## CaMnSn [P4/nmm]
optB88-vdW results
remark: doubtful: it includes the strain energy of another functional's geometry
E_f: -0.33 eV atom⁻¹

## NaIn3 [I4/mmm]
HSE results
E_f: -0.09 eV atom⁻¹

## YAu5 [P6/mmm]
HSE results
E_f: -0.38 eV atom⁻¹

## LaCo2In2B [P4/mmm]
GGA-PBEsol results
E_f: -0.24 eV atom⁻¹

## In4AsSb3 [P3m1]
r²SCAN results
E_f: -0.25 eV atom⁻¹

## MgHg3S4 [P-43m]
HSE results
E_f: -0.57 eV atom⁻¹

## GeSi3C3Sn [Cm]
DFT-LDA results
E_f: 0.32 eV atom⁻¹

## LaHf3 [Cmmm]
MACE-MPA-0 (machine-learned potential) results
E_f: 0.24 eV atom⁻¹

## Mg2Ga [P-62m]
GGA-PBEsol results
E_f: -0.15 eV atom⁻¹
expt.: Mg2Ga (P-62c): formation enthalpy = -35.1 kJ/mol (referred to solid Mg and solid Ga)

## Cs2AuCl [R3m]
r²SCAN results
E_f: -1.25 eV atom⁻¹

## SnGe3SeTe3 [Pm]
rVV10 results
E_f: -0.15 eV atom⁻¹

## LaYGaGe [Amm2]
GGA-PBEsol results
E_f: -0.79 eV atom⁻¹

## Nb3Ru4Al [Cmmm]
HSE results
remark: doubtful: it includes the strain energy of another functional's geometry
E_f: -0.59 eV atom⁻¹

## La4Ga2N [I4/mmm]
vdW-DF2 results
remark: doubtful: it relaxed to a cell whose proportions differ from the given one's by over 8%
E_f: -0.73 eV atom⁻¹

## silver indium sulfide (AgInS2) [P3m1]
MACE-MPA-0 (machine-learned potential) results
E_f: -0.35 eV atom⁻¹

## Ti4W [I4/m]
rev-vdW-DF2 results
remark: doubtful: it includes the strain energy of another functional's geometry
E_f: 0.02 eV atom⁻¹

## CsRb3Te2 [P-4m2]
HSE results
E_f: -1.12 eV atom⁻¹

## Na2LiRhCl6 [R3]
PET-OMat-S+D3(BJ) (machine-learned potential) results
E_f: -1.58 eV atom⁻¹

## VNb [P4/nmm]
HSE results
E_f: 0.06 eV atom⁻¹

## MgSbSe2I [C2/m]
r²SCAN results
E_f: -0.86 eV atom⁻¹

## Cu6SnWSeS7 [R3m]
PET-MAD-S 1.6 (machine-learned potential) results
E_f: -0.49 eV atom⁻¹

## Ca4N2BrI [R-3m]
GGA-PBEsol results
E_f: -1.44 eV atom⁻¹

## Ti6AgSb2 [P-62m]
rMS-RPBEl results
E_f: -0.30 eV atom⁻¹

## Ti2Pd2GeSi [R3m]
HSE results
E_f: -0.76 eV atom⁻¹

## Cs2GaScO4 [P2/m]
DFT-LDA results
remark: doubtful: it includes the strain energy of another functional's geometry
E_f: -2.35 eV atom⁻¹

## BaPtZn2Si [I4mm]
SCAN results
remark: doubtful: it includes the strain energy of another functional's geometry
E_f: -0.54 eV atom⁻¹

## TiTa2W3 [Cmm2]
optPBE-vdW results
E_f: -0.01 eV atom⁻¹

## YWN3 [Pm]
rev-vdW-DF2 results
E_f: -1.21 eV atom⁻¹

## Zn2AlIn3O8 [R-3m]
GGA-PBEsol results
E_f: -1.80 eV atom⁻¹

## Ti4GaC2Se [P-6m2]
r2SCAN+SOC results
E_f: -1.05 eV atom⁻¹

## Mo2Zn2C [P63/mmc]
BEEF-vdW results
E_f: 0.04 eV atom⁻¹

## CoV [Pm-3m]
HSE results
E_f: -0.30 eV atom⁻¹